First-principles data

| Formula | Space group | System | Functional | Remark | Result |
|---|---|---|---|---|---|
| β-silicon nitride | P6_3/m, no. 176 | Sn_Si, neutral defects, 1 × 10²⁰ cm⁻³, directionally averaged | HSE06 (partly with r²SCAN force constants) + T-matrix and Boltzmann transport | the same calculation in r2SCAN missed its lab check; may not be converged in the phonon mesh; this method makes the pure crystal's conductivity far too high; a defect's relative effect may be much too large | loss of lattice thermal conductivity (LTC) at 300 K 66 % |
| wurtzite AlN alloyed with Y at 50% of the cation sites | - | unstressed, one Al24Y24N48 SQS, +P to −P along the lowest unconstrained path located, 48 f.u. switched | r²SCAN+rVV10 | - | saddle-point volume per cation site 27.67 Å^3; saddle-point c/a ratio 1.441; calculated electronic band gap (at the transition state) 2.43 eV |
| aluminum | Fm-3m, no. 225 | unsupported (111) film with a thickness of 0.92 nm, made, 4 atomic layers thick, [1-21] transport direction, T = 300 K | DFT-r2SCAN | not checked against measurements | width-normalized ballistic conductance 16.3 G₀/nm; ballistic electrical conductance divided by cross-section area 1.37 ×10¹⁵ S/m²; ballistic conductance per unit area normalised by its bulk value 0.964; bulk-normalized conductivity (CRTA, same τ as bulk) 0.794 |
| dissociation of adsorbed BN(CH3)2 into adsorbed N(CH3)2 and B on Mo(110) | - | - | RPBE//rev-vdW-DF2 | not checked against measurements | reaction energy at infinite separation of the adsorbed species 0.63 eV |
| CH4 adsorbed on a free monolayer of WSe2 | - | coverage 0.66 per nm², intact | RPBE-D3//r²SCAN+rVV10 | not checked against measurements | E_ads (negative for stable adsorption) -0.15 eV |
| amorphous In-Ga-Zn-O (In:Ga:Zn = 1:3:2) | - | O atom (bonded to 3 Ga; 2.84 Å from the defect) at an O vacancy holding two H (charge +2; as one H on metal and a hydroxyl; the missing O was bonded to 2 Ga and 1 Zn; nearest metals Ga at 1.9 Å, Ga at 2.0 Å, Zn at 2.9 Å, Ga at 3.3 Å and Ga at 3.3 Å) | LAK on r²SCAN geometries | such values missed their lab check; a learned potential made the glass | C_Q(¹⁷O) 5.54 MHz |
| gaseous NClBr2 | - | name: dibromochloroamine | ωB97M-V//ωB97X-D3(BJ) | not checked against measurements | adiabatic ionization energy (AIE) 9.15 eV; VEA 1.38 eV; adiabatic electron affinity Eea 2.46 eV |
| gas-phase reaction SiI3CH2CHCH2 → SiI2CHCHCH2 + HI | - | - | optB88-vdW//PBE0-D3(BJ) | the same calculation in ωB97M-V missed its lab check on main-group barriers; the saddle lies below the separated products | activation enthalpy ΔH‡ at 298 K, one step 242.1 kJ mol⁻¹ |
| PtSi(010) surface (MnP prototype) with one chlorine adatom per simulation cell | - | cell cross-section parallel to the surface: 134 Å² | DFT-r2SCAN | not checked against measurements | k∥-conserving fraction of electron reflection 0.72; interband reflection probability of electrons 0.26 |
| pristine Cu(111) | - | reaction Hf(NMe2)4 → C8H23HfN4* + H* (by C-H scission; Hf(NMe2)4 = tetrakis(dimethylamido)hafnium) at a full inhibitor layer of 3-hexyne (bound by hexyne → C6H9* + ½ H2; 2.7 per nm²), less one molecule per cell,, 1.48 nm² periodic slab model | r²SCAN+rVV10 | an unconfirmed saddle; the inhibitors move aside, over an unknown barrier | d(C–H) of the reacting pair at the TS 2.05 angstrom; d(H–Cu) of the reacting pair at the TS 1.72 angstrom; d(C–Cu) of the reacting pair at the TS 2.77 angstrom |
| gas-phase reaction HfCl3(OSiH3) → HfCl3 + OSiH3 | - | - | ωB97M-V//PBE0-D3(BJ) | not checked against measurements | BDE at 298 K 577.3 kJ mol⁻¹; ΔGr at 298 K and 1 bar 528 kJ mol⁻¹; ΔGr at 500 K and 1 bar 493 kJ mol⁻¹; ΔGr at 700 K and 1 bar 457 kJ mol⁻¹ |
| low-density amorphous InGaZnO4 (5.53 g/cm³) | - | O atom (neighbours Ga at 1.81 Å (which has 4 O), Ga at 1.83 Å (4 O); 2.63 Å from the defect) at an O vacancy holding one H (charge +1; as H on metal; the missing O was bonded to 1 In, 2 Ga and 1 Zn; nearest metals Ga at 1.7 Å, In at 2.5 Å, Ga at 2.6 Å, Zn at 2.7 Å and Ga at 3.4 Å) | HSE06 on r²SCAN geometries | such values missed their lab check; a learned potential made the glass; the sign means little, as η is near 1 | C_Q(¹⁷O) 5.28 MHz; quadrupole asymmetry parameter η 1 |
| H_i defect in amorphous Ga-Zn oxide, cation ratio Ga:Zn = 1:1 | - | charge state -1, H bonded to two Zn atoms (1.60 and 1.67 Å), closest O 2.65 Å away from H | DFT-r2SCAN | a learned potential made the glass; this method's wavenumbers just missed their lab check | largest harmonic wavenumber of the hydrogen vibrations 1685 cm-1; Bader charge of the hydrogen atom -0.40 e |
| Al-terminated θ-CuAl2(110) / 7 atomic planes of N-terminated rock-salt TaN(111) / Al-terminated θ-CuAl2(110) junction | - | stacking sequence from the bottom, 3:7:3 surface-cell match, coherency strain at most 2.1%, relative azimuthal rotation of close-packed rows between neighbours 17° then 17° | DFT-PBEsol | the same calculation in r2SCAN missed its lab check; an idealized interface | adhesion work between TaN and the top CuAl2 1.03 J m⁻² |
| single gas-phase pair of neutral F and Bi atoms | - | pair energy minus the sum of the isolated-atom energies, lowest state found | scalar-relativistic ωB97M-V | not checked against measurements | interaction energy at a separation of 0.25 Å 7255.8 eV; interaction energy at a separation of 0.3 Å 4681.3 eV; interaction energy at a separation of 0.35 Å 3167.3 eV; interaction energy at a separation of 0.4 Å 2227.6 eV; interaction energy at a separation of 0.45 Å 1607.4 eV; interaction energy at a separation of 0.5 Å 1178.6 eV |
| amorphous In-Ga-Zn-O (In:Ga:Zn = 2:2:1) | - | In atom (bonded to 5 O at 2.09 to 2.27 Å), defect-free quenched configuration #6 | HSE06 on r²SCAN geometries | such values missed their lab check, which had only other elements; a learned potential made the glass | indium-115 quadrupolar coupling C_Q 180 MHz |
| Ti-doped (10-12)[1-210] symmetric tilt grain boundary in hcp Ru | - | solute in place of Ru, solute density per area 1.46 nm⁻² | r²SCAN + Landauer transport | this method missed its lab check on pure metals' clean boundaries; may not be converged | ΔRA relative to the clean boundary 0.018 fΩ m²; specific resistance (resistance × area) 0.562 fΩ m²; mean electron reflection probability 49.5 %; Landauer conductance per unit cross-sectional area 0.8804 ×10¹⁵ S/m² |
| porous organosilicate glass (SiCOH) with a CH3:Si ratio of 2:3 (Si27C18O45H54 model) | - | reaction Si-CH3 + H2 → Si-H + CH4 of one molecule with one Si-CH3 bond, scission of a representative 1.84 Å bond, with 3 O and 1 C around the attacked silicon and 3 H and 1 Si around the leaving carbon, whose other bonds lie 111°, 111° and 111° from it | transition-state theory on r²SCAN+rVV10 | not checked against measurements; the glass is a bond-switching model; other bonds change too; no tunnelling or back reaction | log10 of the pre-exponential factor in s⁻¹ at 25 °C, including the zero-point contribution 9.9; log10 of the rate constant in s⁻¹ from the pre-reaction complex at 400 °C -13.2; lg r at 400 °C (reaction frequency r per bond in s⁻¹, gas uptake equilibrated at 1 bar) -16.6; log10 of the pre-exponential factor in s⁻¹ at 400 °C, including the zero-point contribution 9.9; log10 of the rate constant in s⁻¹ from the pre-reaction complex at 900 °C -3.5; lg r at 900 °C (reaction frequency r per bond in s⁻¹, gas uptake equilibrated at 1 bar) -6.8 |
| single gas-phase pair of neutral Ne and K atoms | - | pair energy minus the sum of the isolated-atom energies, lowest state found | scalar-relativistic MP2 | not checked against measurements | interaction energy at a separation of 2.6 Å 0.160 eV; interaction energy at a separation of 2.8 Å 0.106 eV; interaction energy at a separation of 3 Å 0.077 eV |
| zinc-blende silicon carbide | - | F_C, charge state +3, free-carrier scattering neglected | r²SCAN + T-matrix and Boltzmann transport | this method missed its lab check on dopants that give free carriers; the defect's scattering is probably a little low; rough, as a distortion around the defect is nearly unstable | defect concentration nd that lowers κL by 10% at 300 K 3.4e+18 per cm³; defect concentration nd that lowers κL by 50% at 300 K 6.8e+19 per cm³ |
| the gas-phase ion-pair formation e⁻ + SnCl3(NHtBu) → SnCl3⁻ + NHtBu⁺ (rearranged) + e⁻ | - | - | r²SCAN-D4//ωB97X-D3(BJ) | not checked against measurements | 0 K thermochemical threshold energy 3.65 eV |
| amorphous In-Ga-Zn oxide (In:Ga:Zn = 1:2:1) | - | O atom (bonded to 1 In and 2 Ga; 3.68 Å from the defect) at interstitial H (charge +1; as a hydroxyl; nearest metals Ga at 2.4 Å, In at 2.6 Å, In at 2.7 Å, In at 2.9 Å and In at 3.0 Å) | LAK on r²SCAN geometries | such values missed their lab check; a learned potential made the glass | C_Q(¹⁷O) -4.48 MHz |
| α-cristobalite SiO2(101) with 4.9 Q³ silanols/nm² | - | C atom (in C8H23HfN4; bonded to 3 H and N; C-N 1.45 Å; one of 2 alike) of the adsorbed product of the step O-Hf(NEtMe)3* + Me2NNH2 → O-Hf(NEtMe)2(NHNMe2)* + HNEtMe (earlier: Hf(NEtMe)4 binds at O-H and loses NEtMe as HNEtMe), surface concentration Γ = 0.61 nm⁻² | r²SCAN+rVV10 | the product may have lower forms | minimum C–H bond length 1.09 angstrom; largest bonded C–H distance 1.10 angstrom; height z (z = 0 at the top heavy atom of the adsorbate-free surface) 3.9 angstrom |
| a free-standing (011) film of 7 cation layers cut from polar orthorhombic (Pca21) Hf0.5Zr0.5O2 | - | polar axis c, Hf and Zr in alternate planes, bare | one-shot HSE06 on r²SCAN+rVV10 orbitals and geometries | not checked against measurements | total energy of the corresponding bulk phase relative to the bulk m-phase (P21/c) 66.1 meV per cation |
| a free-standing (011) film of 5 cation layers cut from polar orthorhombic (Pmn21) HfO2 | - | indexed on a 3.4 × 5.1 × 3.8 Å cell, 1×2 cell, with 1 × (O²⁻ added on the positive face and O²⁻ taken off on the negative face) per 87 Å² cell | r²SCAN+rVV10 | not checked against measurements; it may have no barrier to the lower form; only metastable | average M–O_2c bond length on the positive polar face 1.99 angstrom; mean QTAIM charge of O with 2 nearest-neighbour cations at the polarisation's positive face -1.21 e; average M–O_3c bond length on the positive polar face 2.15 angstrom; mean QTAIM charge of O with 3 nearest-neighbour cations at the polarisation's positive face -1.32 e; average M–O_4c bond length on the positive polar face 2.20 angstrom; mean QTAIM charge of O with 4 nearest-neighbour cations at the polarisation's positive face -1.35 e |
| OH⁻ attack on the H-rich nitride or polysilazane model cluster SiH3-NHSiH3 in water with rupture of the Si–N bond | - | 3 extra explicit H2O, [etchant] = 1 M, associative alternative to the lowest pathway found | DLPNO-CCSD(T)/CBS//B3LYP-D4 plus ωB97M-V/SMD solvation | this method missed its lab check; the vibrations don't confirm a saddle; ωB97M-V's Si-N barriers are far below those from measured etch rates | largest free energy barrier at 25 °C measured from the reactants or any preceding minimum 51.2 kJ mol⁻¹ |
| gas-phase reaction HfI4 + SiH(OSiH3)3 → Hf(Si(OSiH3)3)I3 + HI | - | second reactant: a molecular model of a hydride; surface modeled: silica | PBE0-D3(BJ)//ωB97X-D3(BJ) | not checked against measurements; the saddle lies below the separated products; another of the model's groups binds in the highest saddle, which may lie too low | enthalpy barrier at 298 K with respect to the free reactants on the singlet potential energy surface 167.2 kJ mol⁻¹ |
| CCCCC(a) → CCC(a) + C2(a) on the iridium (211) surface | - | - | optB88-vdW//rev-vdW-DF2 | the same calculation in rev-vdW-DF2 missed its lab check | transition-state energy relative to the adsorbed reactant 1.34 eV |
| Zn-Ta co-doped wurtzite AlN with 8.33% Zn and 4.17% Ta on the cation sites | - | single-domain, fully relaxed Al42Zn4Ta2N48 supercell, one special quasi-random structure | DFT (LDA) | the same calculation in r2SCAN+rVV10 missed its lab check | piezoelectric charge coefficient (d33) 7.3 pm/V; piezoelectric charge coefficient (d31) -3.0 pm/V; piezoelectric charge coefficient (d15) -3.3 pm/V; piezoelectric strain coefficient d33,f of a laterally clamped film, along c 5.22 pm/V |
| RuAl | Pm-3m | in shear on (123) along [-1-11], other stresses relaxed | DFT-r2SCAN | - | interatomic distance of the Ru-Ru neighbours stretched most by the load at 17.5% strain in shear 3.284 angstrom |
| single gas-phase pair of neutral Ar and Ga atoms | - | pair energy minus the sum of the isolated-atom energies, lowest state found | scalar-relativistic PBE0 | not checked against measurements | interaction energy at a separation of 0.5 Å 1084.2 eV; interaction energy at a separation of 0.6 Å 585.6 eV; interaction energy at a separation of 0.7 Å 335.9 eV; interaction energy at a separation of 0.8 Å 207.6 eV; interaction energy at a separation of 0.9 Å 135.6 eV; interaction energy at a separation of 1 Å 91.12 eV |
| one Na atom on free-standing monolayer 1T-TiS2 with two S vacancies, one in each face and as close as they can be | - | at the transition state for passing through | r²SCAN+rVV10 | - | structural deformation energy of the sheet 1.91 eV |